Calculated properties

ωB97X-D3(BJ) gives the gas-phase protolysis MoCp2Cl2 + HCOOH → Mo(HCOO)Cp2Cl + HCl a Mo-Cl distance (reacting bond in the first reactant) of 2.44 Å, a Mo-Cl Mayer bond order (reacting bond in the first reactant) of 0.91, a Hirshfeld charge on the Mo in the first reactant of 0.50 e, a H-O distance (reacting bond in the second reactant) of 0.97 Å and a H-O Mayer bond order (reacting bond in the second reactant) of 0.95. ωB97X-D3(BJ) gives the gas-phase formation of MoO(NH<sub>2</sub>)<sub>4</sub> and HCl from MoO(NH<sub>2</sub>)<sub>3</sub>Cl and NH<sub>3</sub> by protonolysis a Mo-Cl distance (reacting bond in the first reactant) of 2.49 Å, a Mo-Cl Mayer bond order (reacting bond in the first reactant) of 0.84, a Hirshfeld charge on the Mo in the first reactant of 0.90 e, a H-N distance (reacting bond in the second reactant) of 1.01 Å and a H-N Mayer bond order (reacting bond in the second reactant) of 1.00.